Formula; Symmetry; Case; Theory; Remark; Result
anatase TiO2; I41/amd; Zn on Ti's site, charge -1, spin 1/2, about C2v symmetry, nucleus: Zn with 6 O at 2.01 to 2.21 Å, part of the defect, 2.21 Å from the atom with the most spin; PBEsol on HSE06 geometries; this charge is never the stable one; "CQ(⁶⁷Zn) 9.53 MHz; Voronoi atomic spin population ρ 0.004 electrons"
wurtzite aluminum nitride; -; Zn–Ge complex (Zn_{Al}–Ge_{Al}), charge -1, spin 1/2, about C1 symmetry, nucleus: Zn with 4 N at 2.01 to 2.06 Å, part of the defect, 3.24 Å from the atom with the most spin; PBEsol on HSE06 geometries; this charge is never the stable one; "CQ(⁶⁷Zn) 4.50 MHz; Voronoi atomic spin population ρ 0.001 electrons"
IGZO; P2/m, no. 10; Sn–Li complex (Sn_{Ga}–Li_{Zn}), Ga and Zn ordered in rows, charge +1, spin 1/2, about C1 symmetry, nucleus: Zn with 4 O at 1.92 to 1.97 Å, 2.57 Å from the atom with the most spin; r2SCAN on HSE06 geometries; -; "CQ(⁶⁷Zn) -7.37 MHz; Voronoi atomic spin population ρ 0.017 electrons"
bixbyite indium oxide; Ia-3, no. 206; Zn–N complex (Zn_{In}–N_{O}), charge +3, spin 1/2, on the In site with 6 O at a mean 2.19 Å, about C1 symmetry, nucleus: Zn with 1 N at 1.93 Å and 3 O at 1.93 to 1.95 Å, part of the defect, 1.93 Å from the atom with the most spin; PBEsol on HSE06 geometries; -; "CQ(⁶⁷Zn) 27.5 MHz; Voronoi atomic spin population ρ 0.036 electrons"
alpha-alumina; -; Zn–Si complex (Zn_{Al}–Si_{Al}), charge -1, spin 1/2, about C1 symmetry, nucleus: Zn with 6 O at 1.92 to 2.20 Å, part of the defect, 3.48 Å from the atom with the most spin; PBEsol on HSE06 geometries; this charge is never the stable one; "CQ(⁶⁷Zn) 17.0 MHz; Voronoi atomic spin population ρ 0.005 electrons"
B4 zinc oxide; -; Mn on the Zn site (Mn_{Zn}), charge 0, spin 5/2, about C3v symmetry, nucleus: Zn with 4 O at 1.97 to 1.98 Å, 3.23 Å from the atom with the most spin, mean of 9 alike; PBEsol on HSE06 geometries; -; "CQ(⁶⁷Zn) 1.86 MHz; Voronoi atomic spin population ρ 0.008 electrons"
hexagonal La2O3; P-3m1; Zn on La's site, charge +1, spin 1, about Cs symmetry, nucleus: Zn with 4 O at 2.00 to 2.09 Å, part of the defect, 3.34 Å from the atom with the most spin; DD-PBE0 on HSE06 geometries; a lower, rearranged state exists; "CQ(⁶⁷Zn) 21.7 MHz; Voronoi atomic spin population ρ -0.005 electrons"
beta-gallium oxide; C2/m, no. 12; Zn–Fe complex (Zn_{Ga}–Fe_{Ga}), charge +1, spin 3/2, on the Ga site with 4 O at a mean 1.84 Å and the Ga site with 6 O at a mean 2.00 Å, about C1 symmetry, nucleus: Zn with 4 O at 1.88 to 2.07 Å, part of the defect, 3.43 Å from the atom with the most spin; DD-PBE0 on HSE06 geometries; the ground state is unsure; "CQ(⁶⁷Zn) 31.6 MHz; Voronoi atomic spin population ρ 0.007 electrons"
wurtzite gallium nitride; -; Zn–As complex (Zn_{Ga}–As_{N}), charge 0, spin 1/2, about Cs symmetry, nucleus: Zn with 3 N at 1.96 Å and 1 As at 2.37 Å, part of the defect, 2.37 Å from the atom with the most spin; HSE06; -; "CQ(⁶⁷Zn) 52.8 MHz; EFG asymmetry (Vxx − Vyy)/Vzz 0.00; Voronoi atomic spin population ρ 0.101 electrons; net s-electron spin within the atom's projector augmented-wave sphere -0.007 electrons; integrated p spin density inside the atomic PAW sphere 0.038 electrons; d-projected spin magnetization within the atom's PAW sphere 0.040 electrons"